Simulation summary

We ran r²SCAN on GeCl2 (Pnma) and found that its net magnetic moment μ is 0.0 μ_B/atom.
When double perovskite Ca3WO6 is calculated with HSE, the net magnetic moment μ is 0.0 μ_B/atom.